First-principles data

Formula & Space group & System & Functional & Remark & Result \\
\hline
amorphous In-Ga-Zn-O (In:Ga:Zn = 2:1:2) & - & O atom (bonded to 1 In, 1 Ga and 1 Zn; 2.80 Å from the defect) at interstitial H (charge -1; as a hydroxyl; nearest metals Zn at 2.5 Å, In at 2.7 Å, Ga at 2.7 Å, Ga at 2.9 Å and Ga at 3.0 Å) & r2SCAN & not checked against measurements; a learned potential made the glass; it may ionize in a larger cell; metals trap two of the electrons, and in HSE06 such forms are almost never as stable as charge +1; includes a lasting rearrangement of the glass; without the cell's charged background, about 0.2 eV higher per unit of positive charge; with the core hole its sign may differ & ΔE$_{B}$(O 1s, initial state) with respect to the pristine-film O average 0.06 eV; initial-state chemical shift of the O 1s XPS binding energy from the same atom's defect-free value 0.15 eV \\
wurtzite AlN with 50% Sc on the cation sublattice & - & (0001) film, ε$_{xx}$ = ε$_{yy}$ = -3%, single SQS cell (Al$_{24}$Sc$_{24}$N$_{48}$) & r2SCAN+rVV10 & the same calculation in HSE06 missed its lab check & computed band gap E$_{g}$ (counting any defect levels) 3.61 eV \\
Pt1 Sn1 Sr1 & Pnma & structure optimized with r2SCAN, axes chosen so that c > a > b & LAK & - & ballistic-limit conductance per cross-sectional area, current crossing the (001) plane 0.311 ×10¹⁵ S/m²; ballistic-limit conductance per cross-sectional area, current crossing the (100) plane 0.253 ×10¹⁵ S/m²; ballistic-limit conductance per cross-sectional area, current crossing the (010) plane 0.347 ×10¹⁵ S/m²; ballistic-limit conductance per cross-sectional area, current crossing the (110) plane 0.325 ×10¹⁵ S/m²; ballistic-limit conductance per cross-sectional area, current crossing the (101) plane 0.299 ×10¹⁵ S/m²; ballistic-limit conductance per cross-sectional area, current crossing the (011) plane 0.353 ×10¹⁵ S/m² \\
B4 C1 & Cm & $\mathrm{P_{i}}$, each chemical potential set to the energy per atom of the pure element & rev-vdW-DF2 with HSE06 band edges & a lower state may be missing; not checked against measurements & formation energy (E$_{F}$ = E$_{g}$/2) 6.36 eV; stable charge state q at midgap E$_{F}$ 0.00 e \\
H_i point defect near the interface of a-HfO$_{2}$ on a-InGaZnO$_{4}$ & - & d = 0.5 Å from interface 1 into a-HfO$_{2}$, bonding: 1 O (q = +1), 1 In + 1 Zn (q = -1) & HISS & one site in one model; shallow levels aren't counted & charge state stable throughout the band gap of amorphous InGaZnO$_{4}$ 1 e \\
clean (110) surface of molybdenum & - & Si atom (in ClSi; bonded to Cl, and to 4 Mo of the surface; one of 2 alike) of reacted Si2Cl6 (split into 2 × ClSi (on Mo) and 4 × Cl (on Mo)), adsorbate coverage of 0.89 per nm² & PBEsol ΔSCF on r2SCAN+rVV10 geometries & its lab check passed, but had no case like this; other products may be lower & binding energy E$_{b}$ of the silicon 2p3/2 level with respect to the Fermi energy after calibration to one experimental line 99.60 eV \\
bare tungsten(110) & - & reaction AlMe2(OiPr) → AlMe(OiPr)* + Me* (AlMe2(OiPr) = isopropoxodimethylaluminium), surface cell area 1.13 nm² & rev-vdW-DF2//r2SCAN+rVV10 & not checked against measurements & ΔE, separated reactants → adsorbed products, annealed surface -2.95 eV \\
GaCl$_{3}$/Si(100)-(2×1)-H (one H bonded to each dimer atom) & - & molecular adsorption, coverage 0.85 nm⁻² & rev-vdW-DF2//r2SCAN+rVV10 & not checked against measurements; counts from the monomer, though the vapour can be largely dimers; at best metastable, as a reacted form is lower in r2SCAN+rVV10 & adsorbate binding energy E$_{b}$ (more negative = stronger binding) -0.60 eV \\
fluorine-passivated Ge(100)-2×1 surface with one fluorine atom on each dimer atom & - & etch step (*Ge)2(*GeF)GeF + HF(g) → (*Ge)2GeF2 + *GeHF (HF breaking the Ge-Ge dimer bond), cell area 1.28 nm² & RPBE//r2SCAN+rVV10 & r2SCAN+rVV10 missed its lab check on barriers & reaction barrier measured from the adsorbed initial state 1.09 eV; relative TS energy (separated reactants = 0) 1.07 eV; reverse barrier 1.27 eV \\
gaseous MgI(NH2) & - & name: amidoiodomagnesium & ωB97M-V//ωB97X-D3(BJ) & - & Mg 3s contribution to the orbital occupied by the extra electron at the optimized anion geometry 58 %; I 5p contribution to the orbital occupied by the extra electron at the optimized anion geometry 9 %; portion of the geometry-optimised anion's extra-electron orbital falling outside the shells occupied in the free atoms 25 %; rms radius of the added electron's orbital at the anion equilibrium geometry 2.5 Å \\
wurtzite ZnO & P63mc & As on O's site, with the pure elements as reservoirs & r2SCAN with HSE06 band edges & not checked against measurements & formation energy (E$_{F}$ = E$_{g}$/2) 5.40 eV; stable charge state q at midgap E$_{F}$ 1 e \\
upward diffusion of subsurface nitrogen at the Ni/Si-terminated (111) facet of NiSi & - & axes b < a < c, the most weakly bound atom of an adsorbed layer of 10.4 N atoms/nm² (8 per cell), with the others left on the surface, from its most stable site 2.15 to 4.3 Å deep to that up to 2.15 Å deep & BEEF-vdW on rescaled rev-vdW-DF2 geometries & not checked against measurements; a whole plane shifted sideways, so it may depend on the slab's size & overall classical barrier height (ZPE excluded) 0.73 eV \\
tetragonal perovskite PbTiO$_{3}$ & - & $\mathrm{Cr_{Pb}}$ & DD-RSH-CAM & - & closest chromium–oxygen distance, charge state +3 1.51 Å; off-centre displacement of the Cr atom at charge +3 0.95 Å; closest chromium–oxygen distance, charge state +1 1.85 Å; off-centre displacement of the Cr atom at charge +1 0.73 Å; closest chromium–oxygen distance, charge state 0 1.98 Å; off-centre displacement of the Cr atom at charge 0 1.06 Å \\
isolated TiO$_{2}$(112) slab of 6 cation layers cleaved from bulk anatase (I41/amd) & - & double-sided H$_{2}$O adsorption, 3 per side per 29 Å² cell & PBEsol on r2SCAN+rVV10 geometries & not checked against measurements; these methods wrongly put other TiO2 phases below rutile & energy relative to bulk rutile (P42/mnm) and isolated H$_{2}$O at 0 K -281.8 meV per cation; E$_{bulk}$(parent crystal) − E$_{bulk}$(rutile, P42/mnm) -63.4 meV per cation \\
rutile-phase TiO$_{2}$ containing 2 Al in place of Ti and 1 vacant O site per 8 formula units & - & lowest arrangement found, (101) film at 0% biaxial strain, space group Cm, the ideal rutile cell's axes, single domain at 0 K and fixed strain & LDA & the same calculation in r2SCAN+rVV10 missed its lab check; undoped rutile TiO2 comes out much too soft & out-of-plane dielectric constant between fields of ±1 MV/cm 58.0; out-of-plane induced polarization at 1 MV/cm (stiffer sense) 4.96 μC/cm2; electrostatic energy density stored at 1 MV/cm in the dielectrically stiffer direction along the film normal 2.44 J/cm³ \\
aqueous conversion of [Ni(NH2O)(H2O)5]⁺ (octahedral, triplet, ligand bound by 1 amine N) to [Ni(NH2OH)(OH)(H2O)4]⁺ (octahedral, triplet, ligand bound by 1 O on N, protonated at amine N) & - & balanced by liquid water; ligand, in any protonation state: hydroxylamine & r2SCAN-D4/SMD//B3LYP-D4 with no outer waters & not checked against measurements & standard-state Gibbs free energy change (25 °C) -1.4 kJ mol⁻¹ \\